Computed values

With PBE0-D3(BJ) on r²SCAN+rVV10 geometries, we obtain for one Kr atom in amorphous InGaZnO4 (remark: not checked against measurements; a learned potential made the glass; in some cells a lower path may be missing, or the gas only turns or shifts at the saddle, or one of the path's saddles is unconfirmed, so the barrier may be too low, or the energy may include a settling of the glass) a median diffusion activation energy E_D (5 cells, maximum along the most favourable pathway through the glass, measured from the most stable site) of 2.85 eV. Calculations on one He atom in Si40O70 model of amorphous SiOₓ with x = 1.75 with rev-vdW-DF2 on r²SCAN+rVV10 geometries (remark: not checked against measurements; the glass is a bond-switching model; in some cells a structure isn't fully relaxed) yield a median diffusion activation energy E_D (5 cells, maximum along the most favourable pathway through the glass, measured from the most stable site) of 0.32 eV. Calculations on one H2 molecule in glassy LaAlO3 with r²SCAN+rVV10 (remark: not checked against measurements; a learned potential made the glass; for the intact gas, which may also react with the glass; in some cells the gas reacts beyond the saddle, or a lower site may be missing, or a lower path may be missing, or a structure isn't fully relaxed) yield a median diffusion activation energy E_D (5 cells, maximum along the most favourable pathway through the glass, measured from the most stable site) of 1.24 eV and a median ZPE-corrected diffusion barrier over 5 cells, from the most stable site to the highest point of the easiest path through the amorphous network of 1.28 eV. Calculations on one CO2 molecule in BSG dielectric containing four boron atoms per 15 silicon atoms (represented by Si30B8O72) (at one cell's bottleneck, in a ring of 8 Si, 2 B and 10 O atoms, centred 1.78 Å from the nearest atom of the undisturbed glass, closest contact C to O 2.39 Å) with r²SCAN+rVV10 (remark: not checked against measurements; the glass is a bond-switching model; a lower site may be missing) yield a diffusion barrier (highest point on the lowest-barrier path through the glass, relative to the lowest-energy site) of 1.39 eV. With r²SCAN on r²SCAN+rVV10 geometries, we obtain for one CO molecule in glassy GeSe2 (remark: not checked against measurements; a learned potential made the glass; in some cells a lower path may be missing, or counted from a lower form of the glass, or one of the path's saddles is unconfirmed, so the barrier may be too low, or what the saddle joins is unconfirmed, or the top is approximate, as no saddle converged) a median diffusion activation energy E_D (5 cells, maximum along the most favourable pathway through the glass, measured from the most stable site) of 0.75 eV. With r²SCAN on r²SCAN+rVV10 geometries, we obtain for one NO molecule in Si28B24N54C8H10 model of amorphous SiBCN with 8 at.% hydrogen (at one cell's bottleneck, in a ring of 8 Si, 3 B and 11 N atoms, centred 1.95 Å from the nearest atom of the undisturbed glass, closest contact O to H 2.00 Å) (remark: not checked against measurements; the glass is a bond-switching model; the search can miss sites where the gas takes an electron or reacts; for the intact gas, which may also react with the glass; counted from a lower form of the glass) a diffusion barrier (highest point on the lowest-barrier path through the glass, relative to the lowest-energy site) of 1.17 eV. Calculations on one H2O molecule in glassy La2Si2O7 with PBE0-D3(BJ) on r²SCAN+rVV10 geometries (remark: not checked against measurements; a learned potential made the glass; for the intact gas, which may also react with the glass; in some cells what the saddle joins is unconfirmed, or the barrier is only a lower bound for its path, or a lower path may be missing, or counted from a lower form of the glass, or a lower site may be missing, or the energy may include a settling of the glass) yield a median diffusion activation energy E_D (5 cells, maximum along the most favourable pathway through the glass, measured from the most stable site) of 1.92 eV. With rev-vdW-DF2 on r²SCAN+rVV10 geometries, we obtain for one triplet O2 molecule in glassy Al3O3N (remark: not checked against measurements; a learned potential made the glass; the search can miss sites where the gas takes an electron or reacts; for the intact gas, which may also react with the glass; may be too low, as a cell with no path isn't counted; in some cells the gas reacts beyond the saddle, or the gas is partly an ion, which semilocal DFT favours, or some of the gas's spin passes to the glass, or another electronic state may be lower, or the barrier is only a lower bound for its path, or a lower path may be missing) a median diffusion activation energy E_D (4 cells, maximum along the most favourable pathway through the glass, measured from the most stable site) of 3.17 eV. Calculations on one N2 molecule in glassy WO3 with rev-vdW-DF2 on r²SCAN+rVV10 geometries (remark: not checked against measurements; a learned potential made the glass; its cells are open ones, with large voids; in some cells the gas only turns or shifts at the saddle, or a lower path may be missing, or the top is approximate, as no saddle converged, or what the saddle joins is unconfirmed, or counted from a lower form of the glass, or the barrier is only a lower bound for its path) yield a median diffusion activation energy E_D (3 cells, maximum along the most favourable pathway through the glass, measured from the most stable site) of 0.12 eV.